Formula, System, Method, Remark, Result
the aqueous reaction HF + Si(OH)3(OHf(OH)3) → SiF(OH)3 + Hf(OH)4, "undissociated molecules at 1 mol/L in pure water, no explicit solvent", LC-ωPBE-D3(BJ)/SMD//B3LYP-D4, checked against only a few measurements; the continuum hydrates HF too weakly, Gibbs energy of reaction at 25 °C -16.0 kJ/mol
reaction HCl + Zr(OH)3(NHZr(OH)3) → Zr(OH)3(NH2) + ZrCl(OH)3 in aqueous solution, "1 mol dm⁻³ in pure water, undissociated forms, no explicit solvent", ωB97M-V/SMD//B3LYP-D4, checked against only a few measurements, Gibbs energy of reaction at 25 °C -116.0 kJ/mol; electronic energy of reaction -109.5 kJ/mol
the aqueous reaction H2O2 + SiH2(OH)(AsH2) → H2O + SiH2(OH)(OAsH2), "undissociated molecules at 1 mol/L in pure water, no explicit solvent", DLPNO-CCSD(T)/CBS//B3LYP-D4 plus ωB97M-V/SMD solvation, checked against only a few measurements, Gibbs energy of reaction at 25 °C -392.7 kJ/mol
aqueous reaction H3PO4 + Hf(NH2)3(NHHf(NH2)3) → Hf(NH2)4 + P(O)(OH)2(OHf(NH2)3), "1 mol dm⁻³ in pure water, undissociated forms, no explicit solvent", DLPNO-CCSD(T)/CBS//B3LYP-D4 plus ωB97M-V/SMD solvation, checked against only a few measurements, Gibbs energy of reaction at 25 °C -140.3 kJ/mol
the aqueous reaction HF + P(O)(OH)2(OB(OH)2) → H3PO4 + BF(OH)2, "undissociated molecules at 1 mol/L in pure water, no explicit solvent", r²SCAN-D4/SMD//B3LYP-D4, "ωB97M-V favors borates' fluorination far too much, to judge by measurements; the continuum hydrates HF too weakly", Gibbs energy of reaction at 25 °C -34.8 kJ/mol
solution-phase reaction H2O2 + Ge(OH)3(OGeF3) → GeF3(OOH) + Ge(OH)4 (solvent: water), "1 mol dm⁻³ in pure water, undissociated forms, no explicit solvent", ωB97M-V/C-PCM//B3LYP-D4, checked against only a few measurements, Gibbs energy of reaction at 25 °C 25.6 kJ/mol
the aqueous reaction NH2OH + Si(NH2)3(N(SiH3)2) → Si(NH2)3(ONH2) + SiH3(NHSiH3), "undissociated molecules at 1 mol/L in pure water, no explicit solvent", LC-ωPBE-D3(BJ)/SMD//B3LYP-D4, checked against only a few measurements, Gibbs energy of reaction at 25 °C -20.0 kJ/mol
solution-phase reaction CH3C(O)OOH + SiH(SiH3)3 → CH3COOH + SiH(SiH3)2(OSiH3) (solvent: water), "1 mol dm⁻³ in pure water, undissociated forms, no explicit solvent", LC-ωPBE-D3(BJ)/SMD//B3LYP-D4, checked against only a few measurements, Gibbs energy of reaction at 25 °C -471.6 kJ/mol
solution-phase reaction SiF(NH2)3 + H2O → NH3 + SiF(OH)(NH2)2 (solvent: water), "1 mol dm⁻³ in pure water, undissociated forms, no explicit solvent", ωB97M-V/C-PCM//B3LYP-D4, checked against only a few measurements, Gibbs energy of reaction at 25 °C -52.4 kJ/mol
solution-phase reaction NH3 + Si(OH)3(OSiH3) → Si(OH)3(NH2) + SiH3(OH) (solvent: water), "1 mol dm⁻³ in pure water, undissociated forms, no explicit solvent", LC-ωPBE-D3(BJ)/SMD//B3LYP-D4, checked against only a few measurements, Gibbs energy of reaction at 25 °C 47.7 kJ/mol
H2O2 + Sc(OH)2(OSc(OH)2(H2O))(H2O) → Sc(OH)2(OOH)(H2O) + Sc(OH)3(H2O) in aqueous solution, "1 mol dm⁻³ in pure water, undissociated forms, no explicit solvent", DLPNO-CCSD(T)/CBS//B3LYP-D4 plus ωB97M-V/SMD solvation, checked against only a few measurements, Gibbs energy of reaction at 25 °C 21.9 kJ/mol
solution-phase process SiF(NH2)2(N(SiH3)2) + H2O → SiF(OH)(NH2)2 + SiH3(NHSiH3) (solvent: water), "1 mol dm⁻³ in pure water, undissociated forms, no explicit solvent", PBE0-D3(BJ)/SMD//B3LYP-D4, checked against only a few measurements, Gibbs energy of reaction at 25 °C -36.4 kJ/mol
solution-phase reaction H2O + SiH(GeH3)(SiH3)2 → SiH(OH)(GeH3)(SiH3) + SiH4 (solvent: water), "1 mol dm⁻³ in pure water, undissociated forms, no explicit solvent", ωB97M-V/SMD//B3LYP-D4, checked against only a few measurements, Gibbs energy of reaction at 25 °C -61.6 kJ/mol; electronic energy of reaction -44.7 kJ/mol
aqueous reaction CH3C(O)OOH + H15FSi10 (SMILES F[SiH]1[SiH]2[SiH2][SiH]3[SiH2][SiH]([SiH2]2)[SiH2][SiH]1[SiH2]3) → CH3COOH + H15FOSi10 (SMILES F[SiH]1O[SiH]2[SiH2][SiH]3[SiH2][SiH]([SiH2]2)[SiH2][SiH]1[SiH2]3), "1 mol dm⁻³ in pure water, undissociated forms, no explicit solvent", ωB97M-V/C-PCM//B3LYP-D4, checked against only a few measurements, Gibbs energy of reaction at 25 °C -503.8 kJ/mol
aqueous reaction H3PO4 + H6O5Si3 (SMILES O[Si]1(O)O[SiH2]O[SiH2]O1) → Si(OH)2(OP(O)(OH)2)(OSiH2OSiH2OH), "1 mol dm⁻³ in pure water, undissociated forms, no explicit solvent", ωB97M-V/C-PCM//B3LYP-D4, checked against only a few measurements, Gibbs energy of reaction at 25 °C 13.0 kJ/mol
HCl + In(OH)2(OGa(OH)2(H2O))(H2O) → GaCl(OH)2(H2O) + In(OH)3(H2O) in aqueous solution, "1 mol dm⁻³ in pure water, undissociated forms, no explicit solvent", DLPNO-CCSD(T)/CBS//B3LYP-D4 plus ωB97M-V/SMD solvation, checked against only a few measurements, Gibbs energy of reaction at 25 °C -32.7 kJ/mol
solution-phase reaction H2O + Ga(OH)2(SbH2)(H2O) → Ga(OH)3(H2O) + SbH3 (solvent: water), "1 mol dm⁻³ in pure water, undissociated forms, no explicit solvent", PBE0-D3(BJ)/SMD//B3LYP-D4, checked against only a few measurements, Gibbs energy of reaction at 25 °C 10.8 kJ/mol
the aqueous reaction NH2OH + Si(OH)3(OSiH3) → Si(OH)3(ONH2) + SiH3(OH), "undissociated molecules at 1 mol/L in pure water, no explicit solvent", ωB97M-V/C-PCM//B3LYP-D4, checked against only a few measurements, Gibbs energy of reaction at 25 °C 22.3 kJ/mol
solution-phase reaction H2O + Si(OH)(PH2)(SiH3)2 → Si(OH)2(PH2)(SiH3) + SiH4 (solvent: water), "1 mol dm⁻³ in pure water, undissociated forms, no explicit solvent", PBE0-D3(BJ)/SMD//B3LYP-D4, checked against only a few measurements, Gibbs energy of reaction at 25 °C -84.5 kJ/mol
aqueous reaction HF + C6H15FSi4 (SMILES F[Si]12C[SiH]3C[SiH](C[SiH](C3)C1)C2) → C6H16F2Si4 (SMILES C[SiH]1C[SiH]2C[SiH](C1)C[Si](F)(F)C2), "1 mol dm⁻³ in pure water, undissociated forms, no explicit solvent", DLPNO-CCSD(T)/CBS//B3LYP-D4 plus ωB97M-V/SMD solvation, checked against only a few measurements; the continuum hydrates HF too weakly, Gibbs energy of reaction at 25 °C -95.2 kJ/mol
solution-phase reaction H2O + GeHF(GeH3)2 → GeH4 + GeHF(OH)(GeH3) (solvent: water), "1 mol dm⁻³ in pure water, undissociated forms, no explicit solvent", DLPNO-CCSD(T)/CBS//B3LYP-D4 plus ωB97M-V/SMD solvation, checked against only a few measurements, Gibbs energy of reaction at 25 °C -11.3 kJ/mol
aqueous reaction H14F2Si10 (SMILES F[Si]1(F)[SiH]2[SiH2][SiH]3[SiH2][SiH]([SiH2]2)[SiH2][SiH]1[SiH2]3) + H2O2 → H14F2OSi10 (SMILES F[Si]1(F)O[SiH]2[SiH2][SiH]3[SiH2][SiH]([SiH2]2)[SiH2][SiH]1[SiH2]3) + H2O, "1 mol dm⁻³ in pure water, undissociated forms, no explicit solvent", ωB97M-V/C-PCM//B3LYP-D4, checked against only a few measurements, Gibbs energy of reaction at 25 °C -521.2 kJ/mol
aqueous reaction CH3C(O)OOH + H13FSi9 (SMILES F[Si]12[SiH2][SiH]3[SiH2][SiH]([SiH2][SiH]1[SiH2]3)[SiH2]2) → CH3COOH + H13FOSi9 (SMILES F[Si]12O[SiH]3[SiH2][SiH]([SiH2][SiH]([SiH2]3)[SiH2]1)[SiH2]2), "1 mol dm⁻³ in pure water, undissociated forms, no explicit solvent", r²SCAN-D4/SMD//B3LYP-D4, checked against only a few measurements, Gibbs energy of reaction at 25 °C -490.9 kJ/mol
the aqueous reaction H2O2 + Ge(OH)3(SGeH3) → Ge(OH)3(OOH) + SH(GeH3), "undissociated molecules at 1 mol/L in pure water, no explicit solvent", ωB97M-V/SMD//B3LYP-D4, checked against only a few measurements, Gibbs energy of reaction at 25 °C 23.3 kJ/mol; electronic energy of reaction 37.0 kJ/mol